First-principles data

Calculations on Cu3Au13 (Amm2) with r²SCAN yield a total DOS at the Fermi energy calculated with SOC of 0.28 per eV per atom. Calculations on rhombohedral Mn3 Na3 Se8 Ta1 (R3̄m) with r²SCAN yield a total DOS at the Fermi energy calculated with SOC of 0.33 per eV per atom. Calculations on tetragonal Ni9 Pd1 Sb2 (P4/mmm) with r²SCAN yield a total DOS at the Fermi energy calculated with SOC of 0.78 per eV per atom. Calculations on tetragonal Ir1 Pt1 Ti2 (P4/mmm) with r²SCAN yield a total DOS at the Fermi energy calculated with SOC of 0.76 per eV per atom and a cohesive energy with SOC of 6.15 eV/atom.